Computed values

Formula & System & Theory & Y-C bond length (min) [Å] & Longest Y–C bond length [Å] & d(Y–O_surf) [Å] & Height along the surface normal, measured from the adsorbate-free slab's topmost heavy atom [Å] \\
\hline
α-cristobalite SiO2 (101) with silanol number α_OH = 4.9 nm⁻² (single silanols) & Y atom (bonded to 15 C, and to O of the surface) of intact adsorbed Y(MeCp)3, coverage 0.61 per nm² & r2SCAN+rVV10 & 2.65 & 2.79 & 2.47 & 2.4 \\